Calculated properties

When Al–F bond scission on Al-terminated Al$_3$Ti(110) (*Al(CH$_3$CH(CH$_2$)CH$_3$)F$_2$ → *Al(CH$_3$CH(CH$_2$)CH$_3$)F + *F) is calculated with rev-vdW-DF2 (remark: this method puts whole depositions too far uphill), the reaction energy (each species adsorbed separately) is 0.46 eV.

When the reaction CH3C(CH2)N* + O* → CH3C(CH)N* + OH* on Mo(321) is calculated with RPBE//rev-vdW-DF2 (remark: not checked against measurements), the reaction energy (each species adsorbed separately) is -0.02 eV.

We ran ωB97M-V//r²SCAN+rVV10 on the reaction O-H* + CoCp(CO)2 → O-Co(CO)2* + CpH (CoCp(CO)2 = dicarbonyl(cyclopentadienyl)cobalt) on amorphous SiO$_2$ with 4.1 OH/nm² (1.45 nm² supercell) (remark: not checked against measurements; one patch of a glass that a learned potential made; other bonds change too; the slab has a lower form) and found that its reaction energy (from the separated reactants to the adsorbed products) is 0.18 eV, its reaction energy (from the separated reactants to the separated products) is 0.86 eV and its desorption energy of the gaseous product is 0.68 eV.

When the reaction Al(Me-amd)(CH3)* → Al(Me-amd)* + CH3* on Al-terminated RuAl(100) (Me-amd: N,N'-dimethylacetamidinate) is calculated with rev-vdW-DF2 (remark: this method puts whole depositions too far uphill), the reaction energy (each species adsorbed separately) is 0.36 eV.

We ran rev-vdW-DF2 on the reaction Mo(CO)* → Mo* + CO* on Si-terminated Mo$_3$Si(110) (remark: this method puts whole depositions too far uphill) and found that its reaction energy (each species adsorbed separately) is 0.11 eV.

We ran RPBE//rev-vdW-DF2 on the reaction Ru(CH2CHCH2)2(cod)* → Ru(CH2CHCH2)(CH2CHCH)(cod)* + H* on Ru(0001) (cod: 1,5-cyclooctadiene) (remark: this method puts whole depositions too far uphill) and found that its reaction energy (each species adsorbed separately) is -1.27 eV.

We ran rev-vdW-DF2//r²SCAN+rVV10 on the reaction [C4H9S]* + Hf(NMe2)4 → NMe2* + [C4H9S]Hf(NMe2)3 (Hf(NMe2)4 = tetrakis(dimethylamido)hafnium) at a full inhibitor layer of butanethiol (bound by BuSH + OH* → C4H9S* + H2O; 2.7 per nm²) on amorphous TiO2 with 4.1 OH per nm² (1.46 nm² cell) (remark: not checked against measurements; one patch of a glass that a learned potential made) and found that its reaction energy (from the separated reactants to the separated products) is 0.14 eV.

When CHNH$_2$(a) → CHNH(a) + H(a) on the Al-terminated (001) face of θ-CuAl$_2$ is calculated with r²SCAN+rVV10//rev-vdW-DF2 (remark: not checked against measurements), the reaction energy (each species adsorbed separately) is 0.65 eV.

When the ligand transfer O* + SOCl2 → O-SOCl* + Cl*, which hands Cl to a top Zr atom (originally bonded to 6 O) on bare (-111) surface of monoclinic ZrO$_2$ (1.33 nm² surface cell) is calculated with HSE06-D3(BJ)//r²SCAN+rVV10 (remark: not checked against measurements; the ligand ends on another atom), the reaction energy (from the separated reactants to the product) is -3.36 eV.

When the etch step *NbCl + *Cl → NbCl2(g) (the Nb is an adatom, and takes Cl from the terrace) on Nb(110) with a terrace Cl density of 3.3 per nm² (1.23 nm² surface cell) is calculated with rev-vdW-DF2//r²SCAN+rVV10 (remark: not checked against measurements; its electronic state is in doubt; the open-shell product is less sure), the reaction energy (to the separated products) is 5.29 eV.

When the reaction Si-N + H2O → Si-OH + H-N of one molecule with one Si-N bond in non-crystalline SiCN hydrogenated to 21 at.% H (cell formula Si$_{46}$N$_{32}$C$_{26}$H$_{28}$) (min. found across such bonds) is calculated with r²SCAN on r²SCAN+rVV10 geometries (remark: the same calculation in r2SCAN+rVV10 missed its lab check on reaction energies; the glass is a bond-switching model; this glass's gap and easiest reactions may be those of defects), the reaction energy (from the free gas and the empty glass, negative if favourable) is -1.57 eV.

We ran optB88-vdW//rev-vdW-DF2 on the reaction SiCl2N(CH3)2* → N(CH3)2* + SiCl2* on Si-terminated MnP-type RhSi(011) (axes b < a < c) (remark: not checked against measurements) and found that its reaction energy (each species adsorbed separately) is 0.23 eV.